First-principles data

An In atom (bonded to 5 O at 2.01 to 2.38 Å) in glassy In₂O₃ (defect-free quenched configuration #4) was studied in HSE06 on r2SCAN geometries (remark: such values missed their lab check, which had only other elements; a learned potential made the glass), where its ¹¹⁵In quadrupole coupling C_Q (eQV_zz/h) equals -271 MHz. Within r2SCAN + T-matrix and Boltzmann transport, Sb incorporated on the In sublattice in indium gallium zinc oxide (R3m) (orientationally averaged, ordered configuration, 1×10²⁰ cm⁻³ defects in the +2 charge state, without scattering by free carriers) (remark: this method missed its lab check on dopants that give free carriers; the defect's scattering is probably a little low; the real, disordered material conducts heat much less well; probably a little high, from the phonon mesh) is found to have a lattice thermal conductivity reduction at room temperature of 9.0 % and an additional thermal resistivity at room temperature of 4.0 m K/kW. A Zn atom (bonded to 4 O at 1.94 to 2.03 Å) in amorphous Ga-Zn-O with Ga:Zn = 1:5 (defect-free quenched configuration #1) was studied in r2SCAN (remark: such values missed their lab check; a learned potential made the glass), where its electric quadrupole interaction constant C_Q(⁶⁷Zn) equals -21.1 MHz and its ηQ equals 0.37. Within ωB97M-V//ωB97X-D3(BJ), the gas-phase dissociation MoO2Cl2(AsH3)⁺ → MoO2Cl(AsH3)⁺ + Cl (remark: not checked against measurements) is found to have an energy of dissociation at 0 K of 1.88 eV. Within r2SCAN with semicore states, an In atom (bonded to 5 O at 2.11 to 2.28 Å) in amorphous In-Ga-Zn oxide (In:Ga:Zn = 3:1:2) (defect-free, quenched sample 4) (remark: such values missed their lab check, which had only other elements; a learned potential made the glass) is found to have a ¹¹⁵In quadrupole coupling C_Q (eQV_zz/h) of 106 MHz. Within harmonic transition-state theory on optB88-vdW//rev-vdW-DF2, the reaction MoO2Cl2* → MoO2Cl* + Cl* on Mo(110) precovered with 10.7 H per nm² (1.12 nm² cell) (remark: the same calculation in rev-vdW-DF2 missed its lab check on clean surfaces' barriers; the layer rearranges into a higher form than its reference, and a lower one may exist; it may split as it lands; may be too fast, as any rise to the separated fragments isn't counted) is found to have a base-10 logarithm of the forward reaction rate constant in s⁻¹ at 200 °C of 8.5, a base-10 logarithm of the forward reaction rate constant in s⁻¹ at 300 °C of 9.2 and a base-10 logarithm of the forward reaction rate constant in s⁻¹ at 400 °C of 9.8. Within r2SCAN ΔSCF on r2SCAN+rVV10 geometries, an F atom (in F6Mo; bonded to Mo; one of 2 alike) of reacted MoF6 (turned into F6MoO (with O from the slab, on Al)) on Al₂O₃ (amorphous, 7.2 surface F per nm²) (coverage 0.90 × 10¹⁴ cm⁻²) (remark: not checked against measurements; one small patch, and a learned potential made the glass; the surface is metastable, as it has a lower form; other products may be lower) is found to have a F 1s CLS in the initial-state approximation, relative to F bonded to Mo in isolated MoF₆ molecules of -0.06 eV. the gas-phase reaction W(NH2)5 → W(NH2)4 + NH2 was studied in PBE0-D3(BJ), where its d(W-N) to the leaving ligand in the reactant equals 1.983 Å, its Wiberg-Mayer bond order to the leaving group (total) equals 0.93, its relaxed force constant of the cleaved bond, before cleavage equals 326 N/m, its QTAIM charge of the leaving ligand in the reactant equals -0.52 e and its vertical bond dissociation energy, electronic energy only equals 431 kJ mol⁻¹. Within ωB97M-V/SMD//B3LYP-D4, the first transition state in the aqueous cleavage of the Si-O bond of Si(OH)3-OAl(OH)3⁻ (a cluster model of a silicate of Al) by acid hydrolysis with H3O⁺ (3 further explicit waters, etchant at 1 mol/L, associative path; at this point: Si-O forms and H transfer) is found to have a Wiberg index of the scissile Si–O bond to the leaving group of 0.54, an IAO atomic charge at the Si centre of 1.91 e, an IAO charge on the leaving O of -0.89 e and a Wiberg bond order (WBO) of the forming silicon–oxygen bond of 0.20. The reaction PH2* → PH* + H* (decomposition of an adsorbed fragment; the group's H moves to a surface Si atom that is two bonds from its site, and its P atom bonds to a surface Si atom that is two bonds from its site) at the two atoms of one dimer (Si-PH2 and Si-H) on otherwise clean Si(001)-2×1, strained by −3.0% in its plane (2.22 nm² cell) was studied in r2SCAN+rVV10 (remark: a bare dimer is flat rather than buckled in some state), where its H-Si bond length of the newly formed bond in the product equals 1.49 Å and its P-Si bond length of the newly formed bond in the product equals 2.37 Å. The I1 stacking fault on (0001) in AlN (P63mc) (under 3% tensile strain along the plane's normal, counting the work against that constant stress) was studied in r2SCAN (remark: not checked against measurements), where its fault energy per unit area equals 73.0 mJ/m². Within ωB97M-V/SMD//B3LYP-D4, the Si-N bond-breaking reaction in wet etching of silicon nitride (modeled as a Si(NH₂)₃-NH₂ cluster) by aqueous HF₂⁻ with NH₄⁺ (reactants plus 3 explicit H2O, preformed etchant complex conc. 1 M, associative mechanism) (remark: this method missed its lab check) is found to have an electronic energy of the pre-reaction complex with respect to the separated reactants of -65.7 kJ mol⁻¹, an electronic energy change from the separated reactants to the first transition state (forming the Si-F bond) of -49.7 kJ mol⁻¹, an electronic energy of adduct IM1 with respect to the separated reactants of -104.4 kJ mol⁻¹, an Eel(TS2, H transfer) − Eel(separated reactants) of -83.5 kJ mol⁻¹, an electronic energy change on forming the second intermediate (an adduct) from the isolated reactants of -109.5 kJ mol⁻¹ and an E_elec(TS3, Si–N cleavage) − ΣE_elec(isolated reactants) of -56.9 kJ mol⁻¹. Within rev-vdW-DF2, the decomposition of an adsorbed C6 chain to adsorbed CCCCC and a carbon adatom on silicon-terminated TaSi₂(10-12) (chain-C6: a chain of bare carbon atoms) (remark: this method missed its lab check; the surface itself rearranges) is found to have an intrinsic activation energy of the surface step, from the adsorbed reactant of 1.91 eV. Within r2SCAN-D4/SMD//B3LYP-D4 with no outer waters and a literature proton hydration energy, the dissociation of [Cr(C₃H₄N₂)(H₂O)₅]³⁺ into [Cr(C₃H₄N₂)(OH)(H₂O)₄]²⁺ and H⁺ in water (ligand, in any protonation state: imidazole) (remark: the same calculation in ωB97M-V/SMD missed its lab check; the method's mean absolute error on like measurements is 4.0 log units) is found to have a dissociation constant (pKa, 25 °C) of -3.9. Within r2SCAN, O interstitial in 2:3:1 (In:Ga:Zn) amorphous In-Ga-Zn oxide (site with a peroxide configuration at q = 0, O–Ga and O–In bonds of 1.94 and 2.12 Å on one O and 2.00 and 2.61 Å on the other, respectively, EF at the CBM, referenced to ½O₂) (remark: a learned potential made the glass; not checked against measurements, and a related check on crystals missed; one site in one model) is found to have a defect formation energy E^f[X^q] for q = 0 of 0.91 eV. The reaction Hf(NEtMe)4 → C12H31HfN4* + H* (by C-H scission; Hf(NEtMe)4 = tetrakis(ethylmethylamido)hafnium) at a full inhibitor layer of bis(dimethylamino)dimethylsilane (bound by SiMe2(NMe2)2 → SiC4H12N* + C2H6N*; 1.3 per nm²) on clean W(110) surface (lateral cell area 1.48 nm², under 10 Pa of gas) was studied in transition-state theory on optB88-vdW//r2SCAN+rVV10 (remark: not checked against measurements; a product has no bond to the surface, and might desorb; an unconfirmed saddle; assumes that the H is carried off; with estimated vibrations), where its log10 of the site-normalised net rate (s⁻¹) at 150 °C, parallel reactions not considered equals -14.9, its log10 of the site-normalised net rate (s⁻¹) at 250 °C, parallel reactions not considered equals -13.5 and its log10 of the site-normalised net rate (s⁻¹) at 350 °C, parallel reactions not considered equals -12.4. Within one-shot HSE06 on r2SCAN+rVV10 orbitals and geometries, a vacuum-separated HfO₂ (100) slab containing 8 cation planes and constructed from the tetragonal structure (space group P42/nmc) (3 O removed from each face of the 37 Å² slab cell with 2 F added for each one, indexed using cell edges of 3.6, 3.6 and 5.2 Å) (remark: not checked against measurements; it may have no barrier to the lower form; only metastable; the k-mesh can miss a band edge) is found to have an IE (higher-E_vac face) of 10.71 eV, a lower of the two faces' vacuum levels minus the valence band edge energy of 10.53 eV, an electron affinity of the surface with the higher vacuum level of 4.54 eV, a χ (surface with lower E_vac) of 4.36 eV and a theoretical band gap (counting any surface states) of 6.2 eV. the reaction Al(CH3)2Br* → Al(CH3)2* + Br* on Al-terminated γ-TiAl(110) was studied in harmonic transition-state theory on optB88-vdW//rev-vdW-DF2 (remark: the same calculation in rev-vdW-DF2 missed its lab check on barriers), where its base-10 logarithm of the forward reaction rate constant in s⁻¹ at 200 °C equals 11.0, its base-10 logarithm of the forward reaction rate constant in s⁻¹ at 300 °C equals 11.4, its base-10 logarithm of the forward reaction rate constant in s⁻¹ at 400 °C equals 11.5 and its reactive sticking coefficient at 300 °C (log10) equals 0.0. Within r2SCAN-D4//ωB97X-D3(BJ), the gas-phase dissociative electron attachment e⁻ + Te(OMe)2 → Te(OMe)⁻ + OCH3 (remark: not checked against measurements) is found to have a thermochemical threshold at 0 K of 0.36 eV. the gas-phase dissociative electron attachment e⁻ + (CH2SiCl2)2 → C2H4Cl3Si2 (SMILES Cl[Si]1C[Si](Cl)(Cl)C1) + Cl⁻ (parent molecule: 1,1,3,3-tetrachloro-1,3-disilacyclobutane) was studied in r2SCAN-D4//ωB97X-D3(BJ) (remark: not checked against measurements), where its thermochemical threshold at 0 K equals 1.06 eV. Within rev-vdW-DF2, an antiparallel bilayer of MoSi2N4 sliding from AbBcBbA BaAcAaB to AbBcBbA CbBaBbC stacking (sites lettered from the bottom, anions in capitals) (remark: not checked against measurements; sensitive to the choice of valence shells) is found to have an interlayer binding energy (in AbBcBbA BaAcAaB stacking) of 25.32 meV/Å², a sliding barrier (out of AbBcBbA BaAcAaB stacking) of 38.53 meV per unit cell, a sliding barrier per area (out of AbBcBbA BaAcAaB stacking) of 5.277 meV/Å², a sliding barrier (out of AbBcBbA CbBaBbC stacking) of 0.55 meV per unit cell and a peak interlayer shear stress (out of AbBcBbA BaAcAaB stacking) of 1091 MPa. A Zn atom (bonded to 4 O; 3.84 Å from the defect) at an O vacancy (charge +2; the missing O was bonded to 2 In and 2 Zn; nearest metals Zn at 2.0 Å, In at 2.4 Å, In at 2.4 Å, Zn at 3.0 Å and Ga at 3.4 Å) in amorphous multicomponent oxide with In, Ga and Zn cations in a mole ratio of 1:1:2 was studied in r2SCAN (remark: such values missed their lab check; a learned potential made the glass; includes a lasting rearrangement of the glass), where its electric quadrupole interaction constant C_Q(⁶⁷Zn) equals -10.4 MHz and its ηQ equals 0.70. Within PBEsol, the Cu-decorated Mo(110)–bcc Ta(110) coincidence interface (area per solute 0.63 nm², surface cell ratio 9:8, relative rotation 19.5°, residual Ta strain 1.1% / 1.1%) (remark: the same calculation in r2SCAN missed its lab check; an idealized interface, with no sites tried inside the Ta; an atom of the conductor has entered the other material) is found to have a Rice-Wang change in work of separation per solute atom, solute on the Ta fracture surface (negative if embrittling) of -1.38 eV. polar o-HfO₂ with 12.5% of the cations replaced by Nd and 3.12% of the O sites left vacant as compensation (no applied stress, one quasirandom Hf₂₈Nd₄O₆₂ supercell, lowest-energy route found for polarity inversion of 32 f.u., path unconstrained) was studied in HSE06 on r2SCAN+rVV10 geometries (remark: not checked against measurements; the polar phase is strongly distorted), where its energy barrier for polarization reversal equals 72.2 meV per formula unit. an isolated slab with 5 metal-atom layers built from bulk P21/c Hf₀.₅Zr₀.₅O₂ in the (-111) orientation (alternating Hf and Zr planes, 4 HF adsorbed per 44 Å² cell on each surface) was studied in r2SCAN+rVV10 (remark: not checked against measurements; sensitive to the arrangement of H), where its mean bond length of F bound to 1 cation (at the face with the lower vacuum level) equals 2.02 Å, its mean Bader charge of F bound to 1 cation (at the face with the lower vacuum level) equals -0.75 e, its average M–F_2c bond length at the lower-vacuum-level surface equals 2.20 Å, its ⟨q_Bader⟩ of F bound to 2 cations at the lower-E_vac surface equals -0.77 e, its average M–F_3c bond length at the lower-vacuum-level surface equals 2.24 Å and its ⟨q_Bader⟩ of F bound to 3 cations at the lower-E_vac surface equals -0.79 e. gaseous FeCp(SiH3)(CO)⁺ (doublet, rearranged, cation of: carbonyl(cyclopentadienyl)(silyl)iron) was studied in PBE0-D3(BJ)//ωB97X-D3(BJ) (remark: a ground state's spin is unsure), where its E_elec(S = 3/2) − E_elec(S = 1/2) equals 0.15 eV. gaseous NbBr (name: niobium monobromide) was studied in ωB97M-V//ωB97X-D3(BJ), where its lowest-energy spin multiplicity equals 5. Within scalar-relativistic r2SCAN, a free pair of neutral germanium and arsenic atoms (lowest-energy state found, classical scattering from the repulsive branch, Ge incident on As at rest, as a function of laboratory energy) (remark: not checked against measurements) is found to have an elastic stopping cross section at 197 eV of 373 eV Å², an elastic stopping cross section at 591 eV of 704 eV Å², an elastic stopping cross section at 1969 eV of 1330 eV Å² and an elastic stopping cross section at 5908 eV of 2050 eV Å². Within PBEsol, In,Ta-codoped polar orthorhombic Hf₀.₅Zr₀.₅O₂ (Pca2₁) with 3.12% In and 3.12% Ta on the cation sites (zero external stress, one Hf₁₅Zr₁₅InTaO₆₄ SQS supercell, one domain, index 1 for the long axis and 3 for the polar axis, pointing along P relative to fluorite) (remark: not checked against measurements) is found to have a piezoelectric coefficient e33 of -1.45 C m⁻², a piezoelectric coefficient e31 of -1.71 C m⁻², a piezoelectric coefficient e32 of -1.58 C m⁻², a piezoelectric coefficient e15 of -0.26 C m⁻² and a piezoelectric coefficient e24 of 0.71 C m⁻². Within r2SCAN-D4//ωB97X-D3(BJ), the vapor-phase elimination of atomic Br from CaBr₂ to give CaBr (remark: not checked against measurements) is found to have a BDE(0 K) of 4.43 eV. Within CCSD(T)//ωB97X-D3(BJ), the gas-phase dissociative electron attachment e⁻ + ScMe → Sc + CH3⁻ (remark: not checked against measurements) is found to have a thermochemical threshold at 0 K of 2.30 eV. Within CCSD(T)//ωB97X-D3(BJ), the gas-phase ligand-exchange reaction WCl₆ + SiH₃N(CH₃)₂ → W(N(CH₃)₂)Cl₅ + SiH₃Cl (remark: not checked against measurements) is found to have a ΔHr(T = 298 K) of -97.3 kJ mol⁻¹.